Formula & System & Theory & Remark & Initial-state O 1s binding energy relative to the average for oxygen in the defect-free film [eV] & Change in the atom's initial-state O 1s binding energy on introducing the defect [eV] \\
\hline
a-InGaZnO$_{4}$ (cooling rate 270 K/ps) & O atom (neighbours Zn at 1.91 Å (which has 4 O), Ga at 1.97 Å (5 O), In at 2.10 Å (5 O); 3.74 Å from the defect) at an O vacancy holding one H (charge -1; as H on metal; the missing O was bonded to 2 In and 2 Ga; nearest metals Ga at 2.1 Å, In at 2.4 Å, Ga at 2.4 Å, In at 2.8 Å and In at 3.2 Å) & DFT-r2SCAN & not checked against measurements; a learned potential made the glass; it may ionize in a larger cell; metals trap two of the electrons, and in HSE06 such forms are almost never as stable as charge +1; includes a lasting rearrangement of the glass; without the cell's charged background, about 0.2 eV higher per unit of positive charge; with the core hole its sign may differ & -0.50 & -0.87 \\